| compound | method | remark | result |
|---|---|---|---|
| amorphous Si67La20Zr13 oxide | r2SCAN+rVV10 | a learned potential made the glass; this method failed its lab check; its conductivities tend to be low | thermal conductivity at 300 K from Allen-Feldman theory 0.679 W/m-K; thermal diffusivity a (T = 300 K) 0.354 mm²/s |
| amorphous In₀.₅₅Zn₀.₄₅O₁.₂₈ | r2SCAN+rVV10 | a learned potential made the glass; this method failed its lab check; its conductivities tend to be low | Allen–Feldman thermal conductivity κAF at T = 100 K 0.460 W/m-K; Allen–Feldman thermal conductivity κAF at T = 150 K 0.595 W/m-K; Allen–Feldman thermal conductivity κAF at T = 200 K 0.686 W/m-K; Allen–Feldman thermal conductivity κAF at T = 250 K 0.747 W/m-K; Allen–Feldman thermal conductivity κAF at T = 400 K 0.837 W/m-K; Allen–Feldman thermal conductivity κAF at T = 500 K 0.863 W/m-K |
| amorphous Si–N (82 at.% Si and 18 at.% N, 2.577 g/cm3) | r2SCAN+rVV10 | a learned potential made the glass; this method failed its lab check; its conductivities tend to be low | Allen–Feldman thermal conductivity κAF at T = 600 K 0.885 W/m-K |
| amorphous Al₀.₃₉Hf₀.₂₅Sr₀.₂₁Y₀.₁₅O₁.₅₂ | r2SCAN+rVV10 | a learned potential made the glass; this method failed its lab check; its conductivities tend to be low | Allen–Feldman thermal conductivity κAF at T = 100 K 0.386 W/m-K; Allen–Feldman thermal conductivity κAF at T = 150 K 0.530 W/m-K; Allen–Feldman thermal conductivity κAF at T = 200 K 0.635 W/m-K; Allen–Feldman thermal conductivity κAF at T = 250 K 0.711 W/m-K; Allen–Feldman thermal conductivity κAF at T = 400 K 0.836 W/m-K; Allen–Feldman thermal conductivity κAF at T = 500 K 0.876 W/m-K |
| amorphous Al₀.₆₈La₀.₃₂O₁.₅ | r2SCAN+rVV10 | a learned potential made the glass | dielectric constant (electronic part) 3.31; static dielectric constant ε0 13.7 |
| amorphous Ge₀.₃₂Sb₀.₃₃Te₀.₃₅ | r2SCAN+rVV10 | a learned potential made the glass; its conductivities tend to be high | k_min(300 K) in the Cahill-Pohl model 0.30 W/m-K; high-temperature amorphous limit of thermal conductivity (Cahill–Pohl) 0.31 W/m-K; longitudinal sound velocity 2.62 km s⁻¹; vT 1.45 km s⁻¹ |
| amorphous In₀.₃₆Zn₀.₃₆Sn₀.₂₈O₁.₄₆ | r2SCAN+rVV10 | a learned potential made the glass; this method failed its lab check; its conductivities tend to be low | thermal conductivity at 300 K from Allen-Feldman theory 0.777 W/m-K; thermal diffusivity a (T = 300 K) 0.306 mm²/s |
| amorphous Ge34Se46Te20 | r2SCAN+rVV10 | a learned potential made the glass | phonon heat capacity Cv(500 K) in the harmonic approximation 0.283 J g⁻¹ K⁻¹; phonon heat capacity Cv(600 K) in the harmonic approximation 0.284 J g⁻¹ K⁻¹ |